Computed values

r2SCAN+SOC gives a Cu-for-W substitution (CuW) in β-tungsten diphosphide (1 in 12) (remark: doubtful: it includes the strain energy of another functional's geometry) a substitution energy E_sub of 2.50 eV. r2SCAN predicts that a S-for-O substitution (SO) (site 1 of 4) in modified spinel zinc silicate (1 in 16) has a substitution energy E_sub of 4.50 eV. PET-OMat-S+D3(BJ) (machine-learned potential) gives an As-for-Sb substitution (AsSb) (site 4 of 4) in Sb4Te3 [C2/m] (1 in 24) a substitution energy E_sub of 0.32 eV. PBEsol gives a Ge-for-Ga substitution (GeGa) in platinum gallium silicide Pt4GaSi [P4/mmm] (1 in 4) a substitution energy E_sub of 0.42 eV.